First-principles data

We ran hybrid DFT (HSE06) on Ta_{i} in cubic GaAs (charge +1, spin 1, about C3v symmetry, nucleus: As with 4 Ga at 2.47 to 2.55 Å and 1 Ta at 2.83 Å, 2.83 Å from the atom with the most spin, mean of 3 alike) (remark: the isotropic part lacks core polarization; in a test radical the isotropic part was over 25% off the all-electron value) and found that its ⁷⁵As isotropic hfcc is -1.01 MHz and its ⁷⁵As dipolar hyperfine coupling A_dip (A∥ = A_iso + 2A_dip) is 16.5 MHz.